According to r²SCAN, LiW2BO8 (Pc) has a density of 5.96 g/cm³ and a cohesive energy of 6.24 eV/atom.

According to PBE, NaLiCr2S4 (Imma) has a formation energy of -0.95 eV/atom.

According to HSEsol, InAl3P4 (P-43m) has a formation energy of -0.60 eV/atom.

According to PBE, CsCuZrTe3 (Cmcm) has a magnetic moment of 0.00 μB/atom.